[MACE-MPA-0 (machine-learned potential)] Ti4Ta4CrMo (P-1): volume = 16.7 Å³/atom